First-principles data

Within DFT-r2SCAN, Pt2LaMg2(100) in I4/mmm (6.1 Å thin film) (remark: doubtful) is found to have an electronic density of states near the Fermi level (within about 0.2 eV) of 0.277 states/eV per atom.
Hg substituting for Ga in L12 Fe3Ga in Pm-3m (1 in 8) was studied in TM (remark: doubtful), where its electronic density of states near the Fermi level (within about 0.4 eV) equals 1.130 states/eV per atom, its spin polarization near EF equals -2.62 %, its total spin magnetic moment of the cell equals 3.182 Bohr magnetons and its maximum local spin moment equals 2.403 Bohr magnetons.